DFT results

crystal  space group  case  theory  result
intermetallic BaRh$_{2}$Sn  P6$_{3}$/mmc  (10-10) plane strained biaxially by -3%  v2-sregTM  density of states within about 0.2 eV of the Fermi level 0.632 states/eV per atom
Ba$_{2}$CaTcO$_{6}$ (barium calcium technetium oxide)  I4/m  -  AM05  density of states within about 0.2 eV of the Fermi level 0.497 states/eV per atom
intermetallic HfRh  P4/mmm  -  optB88-vdW  density of states within about 0.2 eV of the Fermi level 0.975 states/eV per atom; mean Fermi velocity 5.112 10⁵ m/s
intermetallic NbZnGa  P6$_{3}$/mmc  -  HSE06  density of states within about 0.2 eV of the Fermi level 0.593 states/eV per atom
AgS$_{2}$Te  Pmn2$_{1}$  (010) plane strained biaxially by -1%  HISS+SOC  density of states within about 0.2 eV of the Fermi level 0.113 states/eV per atom
NiAgIn4  P4/mmm  -  r2SCAN+rVV10  density of states within about 0.2 eV of the Fermi level 0.344 states/eV per atom
intermetallic IrCu$_{3}$Al$_{6}$  P3m1  -  SCAN  density of states within about 0.2 eV of the Fermi level 0.175 states/eV per atom
orthorhombic BCr  -  +4.5% shear, axes [001] and [010]  HSE06  density of states within about 0.2 eV of the Fermi level 0.414 states/eV per atom; mean Fermi velocity 4.951 10⁵ m/s; energy relative to the unstrained cell 12.41 meV/atom; shear stress 11.06 GPa